binary-encounter-Bethe (BEB) theory on Hartree-Fock orbitals with an ωB97M-V threshold run on gaseous V(SiH3)Cl3, name: trichloro(silyl)vanadium (remark: not checked against measurements) finished: total EI cross section (10 eV) = 0.0359 Å², total EI cross section (12 eV) = 0.130 Å², total EI cross section (15 eV) = 1.49 Å²
binary-encounter-Bethe (BEB) theory on Hartree-Fock orbitals with an ωB97M-V threshold run on gaseous BMe2(NiPr2), name: (diisopropylamino)dimethylborane (remark: not checked against measurements) finished: total EI cross section (10 eV) = 0.218 Å², total EI cross section (12 eV) = 0.582 Å², total EI cross section (15 eV) = 2.28 Å², total EI cross section (20 eV) = 7.90 Å², total EI cross section (30 eV) = 16.4 Å², total EI cross section (50 eV) = 23.7 Å²
binary-encounter-Bethe (BEB) theory on G0W0 levels//ωB97X-D3(BJ) run on gaseous NS, name: nitrogen monosulfide (remark: not checked against measurements) finished: total EI cross section (10 eV) = 0.0717 Å², total EI cross section (12 eV) = 0.227 Å², total EI cross section (15 eV) = 0.658 Å², total EI cross section (20 eV) = 1.78 Å², total EI cross section (30 eV) = 3.40 Å², total EI cross section (50 eV) = 4.73 Å²
binary-encounter-Bethe (BEB) theory on Hartree-Fock orbitals with an ωB97M-V threshold run on gaseous CoCl2(OMe2), name: dichloro(dimethyl ether)cobalt (remark: not checked against measurements; Hartree-Fock's electronic state differs from DFT's, so it's rougher) finished: total EI cross section (10 eV) = 0.0170 Å², total EI cross section (12 eV) = 0.288 Å²
binary-encounter-Bethe (BEB) theory on G0W0 levels//ωB97X-D3(BJ) run on gaseous SbH2(SH), name: dihydrido(sulfanyl)antimony (remark: not checked against measurements) finished: total EI cross section (10 eV) = 0.104 Å², total EI cross section (12 eV) = 0.947 Å², total EI cross section (15 eV) = 2.76 Å², total EI cross section (20 eV) = 5.41 Å², total EI cross section (30 eV) = 8.53 Å², total EI cross section (50 eV) = 10.2 Å²
binary-encounter-Bethe (BEB) theory on G0W0 levels//ωB97X-D3(BJ) run on gaseous LaOF, name: fluorooxolanthanum (remark: not checked against measurements) finished: total EI cross section (10 eV) = 0.316 Å², total EI cross section (12 eV) = 1.03 Å², total EI cross section (15 eV) = 2.31 Å², total EI cross section (20 eV) = 4.09 Å², total EI cross section (30 eV) = 6.46 Å², total EI cross section (50 eV) = 8.78 Å²
binary-encounter-Bethe (BEB) theory on G0W0 levels//ωB97X-D3(BJ) run on gaseous MnBr(CO)4, name: bromotetracarbonylmanganese (remark: not checked against measurements) finished: total EI cross section (10 eV) = 0.234 Å², total EI cross section (12 eV) = 1.18 Å², total EI cross section (15 eV) = 2.71 Å², total EI cross section (20 eV) = 5.98 Å², total EI cross section (30 eV) = 11.9 Å², total EI cross section (50 eV) = 17.4 Å²
binary-encounter-Bethe (BEB) theory on Hartree-Fock orbitals with an ωB97M-V threshold run on gaseous NbPhF4, name: tetrafluoro(phenyl)niobium (remark: not checked against measurements) finished: total EI cross section (10 eV) = 0.0501 Å², total EI cross section (12 eV) = 0.637 Å², total EI cross section (15 eV) = 1.70 Å², total EI cross section (20 eV) = 4.37 Å², total EI cross section (30 eV) = 10.1 Å², total EI cross section (50 eV) = 15.7 Å²